GeSb<sub>2</sub>S<sub>2</sub>Te<sub>2</sub>, nanosheet, -1.6% biaxial strain in its plane; HSE06@PBE; calculated smallest direct gap 1.496 eV
cubic HfO<sub>2</sub>; GGA-PBE; calculated band gap 4.0 eV [measured: HfO2 (phase not stated): band gap = 5.6 eV (approximate, gate dielectric)]
orthorhombic ordered Mg<sub>0.8</sub>Hg<sub>0.2</sub>O (space group Immm, #71); SevenNet-l3i5+D3(BJ) (machine-learned potential) (remark: without LO-TO splitting); highest zone-center phonon frequency 587 cm⁻¹
Sn2GeSi (space group Pmm2), -2% biaxial strain in the (001) plane; GGA-PBE; volume 28 Å³ per atom